## Al2As3GaIn3Sb3 in No. 8
PET-MAD-S 1.6 (machine-learned potential) results
volume per atom: 28.7 Å³/atom

## molybdenum iron iridium boride MoFeIr2B2 in No. 31
DFT-PBEsol results
formation energy per atom: -0.22 eV per atom

## AlB2GaN4 in No. 25
DFT (LDA) results
calculated Eg^dir: 2.846 eV

## YGa2 in P6/mmm
MACE-MPA-0 (machine-learned potential) results
softest optical mode frequency at q = 0 (negative if unstable): 39.08 1/cm

## zinc-blende cadmium telluride in No. 216, biaxial ε∥ = +2%, (111) plane
hybrid DFT (HSE06) results
calculated bandgap: 1.24 eV
observed: unstrained CdTe (F-43m): band gap = 1.5 eV (bulk)

## α-silicon nitride in No. 159, +1.5% (0001) biaxial strain, out-of-plane dimension fixed
DFT-PBE results
remark: doubtful
hole conductivity effective mass (directional harmonic mean): 1.364 m₀
energy relative to the unstrained structure: 7.657 meV per atom

## Al3AsGa2P4 in No. 160
revTPSS results
hole conductivity effective mass (directional harmonic mean): 0.325 m₀

## Cu-Hg compound CuHg3 in No. 225
MACE-MPA-0 (machine-learned potential) results
volume per atom: 21.2 Å³/atom